Simulation summary

When one H2 molecule in amorphous phase of SnO2 (at one cell's bottleneck, in a ring of 5 Sn and 5 O atoms, centred 1.66 Å from the nearest atom of the undisturbed glass, closest contact H to O 1.70 Å) is calculated with rev-vdW-DF2 on r²SCAN+rVV10 geometries (remark: not checked against measurements; a learned potential made the glass; for the intact gas, which may also react with the glass), the barrier to permeation (highest point of the easiest path through the glass, relative to the free gas) is 1.43 eV and the barrier to diffusion (highest point of the easiest path through the glass, relative to the lowest site) is 1.31 eV.

When a free-standing GeO2(110) thin film (rutile, P42/mnm, 6 cation layers) (2×1 cell, bare, doped with 1 Si for Ge per 36 Å² cell, dopants in the middle layers) is calculated with r²SCAN+rVV10 (remark: not checked against measurements; the k-mesh can miss a band edge), the ionisation energy (face with the higher vacuum level) is 8.24 eV, the ionisation energy (face with the lower vacuum level) is 8.19 eV, the electron affinity (face with the higher vacuum level) is 6.02 eV, the electron affinity (face with the lower vacuum level) is 5.97 eV and the calculated band gap (counting any surface states) is 2.22 eV.

We ran harmonic transition-state theory on RPBE//rev-vdW-DF2 on the reaction Ru(chd)(CO)3* → Ru(CO)3* + chd* on Al-terminated RuAl(100) precovered with 1.2 chd per nm² (1.61 nm² cell, chd: 1,3-cyclohexadiene) (remark: a lower path may have been missed; DFT didn't follow the whole path; may be too fast, as any rise to the separated fragments isn't counted; the reactant is unbound in this method, so this means little) and found that its log10 of the forward rate constant in s⁻¹ (200 °C) is 6.8, its log10 of the forward rate constant in s⁻¹ (300 °C) is 8.0 and its log10 of the forward rate constant in s⁻¹ (400 °C) is 8.8.

When the alpha-PbO2-type polymorph of TiO2 with 1 gallium and 1 phosphorus co-substituted for titanium in every 16 formula units (lowest arrangement found, stress-free) is calculated with LDA (remark: the same calculation in r2SCAN+rVV10 missed its lab check; the rutile cell can't hold a distortion that may lower it; these methods wrongly put other TiO2 phases below rutile; the α-PbO2-type cell's phonons weren't tested), the energy relative to the rutile phase is -43.6 meV per formula unit.

We ran r²SCAN on HSE06 geometries on a nearest-neighbor V(C)–Al(Si) pair in β-SiC (3C polytype, charge 0, spin 1/2, about Cs symmetry, nucleus: Si with 3 C at 1.87 to 1.90 Å, with the most spin) (remark: the isotropic part lacks core polarization) and found that its isotropic ²⁹Si hyperfine coupling a is -363 MHz and its axial ²⁹Si hyperfine coupling b (A∥ = a + 2b) is -43.7 MHz.

When I on Ge's site in diamond-cubic Ge [Fd-3m] (charge +1) is calculated with HSE06 (partly with r²SCAN force constants) + T-matrix (remark: not checked against measurements; rough, as its electronic state depends on the k-points; the force constants are rough), the lowest resonant phonon-scattering frequency (sharp or broad, from the scattering phase shifts) is 1.5 THz.

We ran r2SCAN on an O atom (bonded to 2 Ga; 3.51 Å from the defect) at an O vacancy holding two H (charge 0; as two H on metals; the missing O was bonded to 2 In, 1 Ga and 1 Zn; nearest metals Zn at 2.1 Å, In at 2.2 Å, Ga at 2.3 Å, In at 2.4 Å and In at 3.3 Å) in amorphous In-Ga-Zn oxide (In:Ga:Zn = 1:2:1) (remark: not checked against measurements; a learned potential made the glass; with the core hole its sign may differ) and found that its initial-state O 1s binding-energy shift (relative to its element's mean in the defect-free film) is -0.78 eV and its initial-state O 1s binding-energy shift (relative to the same atom without the defect) is 0.13 eV.

When an O atom (bonded to 1 In and 2 Ga; 3.87 Å from the defect) at an O vacancy holding one H (charge +1; as H on metal; the missing O was bonded to 3 Ga; nearest metals Ga at 1.7 Å, Ga at 1.9 Å, Ga at 2.2 Å, In at 3.2 Å and Ga at 3.7 Å) in amorphous oxide of In and Ga in the atomic ratio 1:2 is calculated with HSE06 on r²SCAN geometries (remark: such values missed their lab check; a learned potential made the glass; includes a lasting rearrangement of the glass), the quadrupole coupling C_Q of ¹⁷O is 5.45 MHz.

We ran PBEsol on r²SCAN geometries on an added Mo atom in a-CaMgSi2O6 (charge +3, Fermi level at mid-gap, mean over cells' lowest sites) (remark: not checked against measurements; a learned potential made the glass) and found that its solution energy (against bulk Mo) is 1.87 eV and its solution energy (against a free Mo atom) is -5.25 eV.

When a perfect crystal of bcc W (pulled normal to (112) at 0 K with the lateral lattice held and no shear, in its smallest cell, which allows no slip, tension positive) is calculated with RPBE, the normal stress (at 0% strain) is -0.2 GPa, the normal stress (at 3% strain) is 12.7 GPa, the normal stress (at 6% strain) is 22.7 GPa, the normal stress (at 9% strain) is 30.6 GPa, the normal stress (at 12% strain) is 35.9 GPa and the normal stress (at 15% strain) is 39.4 GPa.

When a freestanding (001) thin film (t = 1.42 nm) of tetragonal Os2Al3 [#139] (10 atomic layers, both faces Al-terminated and cut 1.26 Å above the next Os layer, 300 K, current along [110]) is calculated with r2SCAN (remark: not checked against measurements), the ballistic conductance per width is 9.21 G₀/nm, the ballistic conductance per cross-sectional area is 0.504 ×10¹⁵ S/m², the ratio to the bulk's ballistic conductance per area is 0.903 and the ratio to the bulk's conductivity (at the same constant relaxation time) is 1.08.

When an ordered monolayer of the phosphonic acid C18H39O3P (R-PO(OH)2 → RPO3H* + ½ H2, R = octadecyl) on uncoated θ-TaN(0001) whose outermost layer is Ta (4.48 molecules per nm², 1 per cell) is calculated with BEEF-vdW on rev-vdW-DF2 geometries (remark: not checked against measurements), the work function of the uncoated surface is 5.26 eV.

When a lone Zn ad-atom on Hf(0001) is calculated with transition-state theory on PBEsol (remark: the same calculation in r2SCAN+rVV10 missed its lab check on barriers; only a scale, as the barrier is under 3 kT), the rate per path of hopping in the easiest direction (400 °C) is 1.4e+11 s⁻¹.

When the (201) facet of antipolar orthorhombic Hf0.5Zr0.5O2 (Pbca) (long axis a, with water at a chemical potential of -1.5 eV from a free molecule's energy at 0 K, lowest termination found) is calculated with r²SCAN+rVV10 (remark: this method missed its lab check), the surface energy is 1.64 J/m².

We ran r²SCAN+rVV10 on SiHCl3 on unpassivated GaAs(110) (coverage 0.74 per nm², intact) (remark: at best metastable, as a reacted form is lower in r2SCAN+rVV10) and found that its deformation energy of the surface is 0.02 eV, its deformation energy of the adsorbate is 0.01 eV, its interaction energy of the deformed adsorbate and surface is -0.52 eV, its nonlocal dispersion term of the adsorption energy is -0.30 eV, its zero-point energy change on adsorption is 0.01 eV and its highest harmonic wavenumber of the adsorbate is 2322 cm-1.

We ran optB88-vdW//rev-vdW-DF2 on the reaction AlH(N(CH3)2)2* → AlH(N(CH3)2)* + N(CH3)2* on Al/Cu-terminated θ-CuAl2(101) (remark: the same calculation in rev-vdW-DF2 missed its lab check) and found that its activation barrier from the adsorbed reactant is 0.59 eV and its energy of the transition state relative to the gas-phase reactant is -1.81 eV.